Relaxed structures from a DFT study of gaseous Cu(acac)(C2Me2); name: (acetylacetonato)(2-butyne)copper

They can include metastable forms and fragments. An ion may have rearranged or come apart. Learned potentials proposed many of the starting structures.

The neutral form of Cu(acac)(C2Me2) (9 C, 1 Cu, 13 H and 2 O atoms, singlet), relaxed in ωB97X-D3(BJ):
25
pbc="F F F"
Cu 0.24 -0.673 0.434
C 1.43 2.022 -2.585
C 0.6 1.35 -1.511
O 1.14 0.338 -0.968
C -0.669 1.885 -1.204
C -1.572 1.392 -0.239
C -2.895 2.106 -0.052
O -1.394 0.386 0.514
H 0.929 2.892 -3.03
H 1.654 1.286 -3.373
H 2.391 2.336 -2.149
H -0.983 2.764 -1.768
H -2.975 2.439 0.995
H -3.714 1.392 -0.23
H -3.012 2.97 -0.719
C 2.648 -2.546 0.555
C 1.312 -2.199 1.08
C 0.241 -2.174 1.715
C -0.87 -2.465 2.643
H 2.597 -2.752 -0.524
H 3.047 -3.435 1.069
H 3.347 -1.709 0.698
H -0.64 -3.348 3.258
H -1.799 -2.651 2.085
H -1.052 -1.606 3.307

The cation of Cu(acac)(C2Me2) (9 C, 1 Cu, 13 H and 2 O atoms, charge +1, doublet), relaxed in ωB97X-D3(BJ):
25
pbc="F F F"
Cu -0.692 0.119 0.531
C 2.03 -1.509 -2.113
C 1.398 -0.516 -1.18
O 0.301 -0.92 -0.638
C 1.993 0.733 -0.953
C 1.475 1.714 -0.098
C 2.179 3.024 0.096
O 0.385 1.581 0.578
H 1.315 -1.751 -2.915
H 2.96 -1.128 -2.551
H 2.233 -2.44 -1.563
H 2.924 0.954 -1.474
H 1.497 3.842 -0.182
H 3.097 3.089 -0.499
H 2.418 3.146 1.164
C -3.74 0.375 0.17
C -2.747 -0.48 0.847
C -2.048 -1.29 1.449
C -1.361 -2.361 2.19
H -3.602 0.351 -0.921
H -4.743 -0.016 0.401
H -3.683 1.415 0.522
H -0.829 -1.964 3.067
H -0.647 -2.885 1.537
H -2.116 -3.082 2.537
